DFT results

Task: estimate the one-shot HSE06 on r2SCAN+rVV10 orbitals and geometries result for an unsupported 6-cation-layer HfO₂ (001) slab cleaved from the tetragonal P42/nmc phase (indexed on a 3.6 × 3.6 × 5.2 Å cell, with 2 H2O taken up on each face per 25 Å² cell) (remark: not checked against measurements; the film left that phase as it relaxed, and what it became depends on the search; sensitive to the arrangement of H; the k-mesh can miss a band edge).
Answer: ionization potential (IP) at the face with the higher vacuum level 7.07 eV, surface ionization potential on the side where the vacuum level lies lower 6.25 eV, EA (higher-vacuum-level surface) 1.46 eV, electron affinity χ at the face with the lower vacuum level 0.64 eV and theoretical electronic band gap (counting any surface states) 5.6 eV

Q: What does r2SCAN+rVV10 give for an unsupported 6-cation-layer ZrO₂ (110) slab cleaved from the tetragonal P42/nmc phase (indexed on a 3.6 × 3.6 × 5.2 Å cell, with 1 HCl taken up on each face per 26 Å² cell) (remark: not checked against measurements; the film left that phase as it relaxed, and what it became depends on the search; sensitive to the arrangement of H; the k-mesh can miss a band edge)?
A: The E_vac − E_VBM averaged over both surfaces is 7.87 eV, the electron affinity E_vac − EC (avg. of both sides) is 4.02 eV and the theoretical electronic band gap (counting any surface states) is 3.8 eV.

Q: What does one-shot HSE06 on r2SCAN+rVV10 orbitals and geometries give for a free-standing (101) film of 5 cation layers cut from tetragonal (P42/nmc) Hf0.5Zr0.5O2 (indexed on a 3.6 × 3.6 × 5.2 Å cell, Hf and Zr in alternate planes, with 1 HF taken up on each face per 45 Å² cell) (remark: this method missed its lab check; sensitive to the arrangement of H; the k-mesh can miss a band edge)?
A: The ionization energy from the bulk VBM at the surface with the higher vacuum level is 8.59 eV and the IE from the bulk valence band edge (lower-E_vac face) is 8.52 eV.